DFT-r2SCAN run on orthorhombic yttrium orthotantalate (Cmc2₁, orthorhombic) finished: electronic band gap at the r2SCAN level without SOC = 4.12 eV [experimental value: YTaO4 (phase not stated): optical gap = 5.2 eV (luminescence excitation spectrum)]
DFT-r2SCAN run on triclinic C₁₅H₁₅NO₅ (P1̄, triclinic) finished: electronic band gap at the r2SCAN level without SOC = 2.66 eV
DFT-r2SCAN run on trigonal Y₂AlF₉ (P3̄m1, trigonal) finished: electronic band gap at the r2SCAN level without SOC = 8.02 eV
DFT-r2SCAN run on triclinic C₁₈H₁₁IN₂O (P1̄, triclinic) finished: electronic band gap at the r2SCAN level without SOC = 2.17 eV
DFT-r2SCAN run on LaRhH4 (Immm) finished: electronic band gap at the r2SCAN level without SOC = 0.71 eV
DFT-r2SCAN run on tetragonal aluminium orthophosphate (I4̄, tetragonal) finished: electronic band gap at the r2SCAN level without SOC = 6.49 eV [experimental value: AlPO4 (phase not stated): optical gap = 8.1 eV]
DFT-r2SCAN run on monoclinic RbAu(N₃)₄ (C2/c, monoclinic) finished: electronic band gap at the r2SCAN level without SOC = 1.76 eV
DFT-r2SCAN run on RbAsSe2 (C2/c) finished: electronic band gap at the r2SCAN level without SOC = 1.92 eV
DFT-r2SCAN run on tetragonal CaAg₂SiTe₄ (I4̄2m, tetragonal) finished: electronic band gap at the r2SCAN level without SOC = 1.50 eV
DFT-r2SCAN run on monoclinic Cs₂Na₃InO₄ (P2₁/c, monoclinic) finished: electronic band gap at the r2SCAN level without SOC = 2.82 eV
DFT-r2SCAN run on cubic Cd₄Al₆PoO₁₂ (I4̄3m, cubic) finished: electronic band gap at the r2SCAN level without SOC = 2.67 eV
DFT-r2SCAN run on Pb2As3O6Br (P21/m) finished: electronic band gap at the r2SCAN level without SOC = 3.70 eV
DFT-r2SCAN run on orthorhombic SrSi₂O₅ (Cmce, orthorhombic) finished: electronic band gap at the r2SCAN level without SOC = 5.19 eV
DFT-r2SCAN run on triclinic C₁₁H₁₃NO₃ (P1̄, triclinic) finished: electronic band gap at the r2SCAN level without SOC = 3.20 eV
DFT-r2SCAN run on open-framework elemental silicon (Si24) finished: electronic band gap at the r2SCAN level without SOC = 1.16 eV [experimental value: band gap = 1.3 eV (Si24, orthorhombic, direct, approximate value)]
DFT-r2SCAN run on rhombohedral AgHg₂I (R3m, rhombohedral) finished: electronic band gap at the r2SCAN level without SOC = 0.55 eV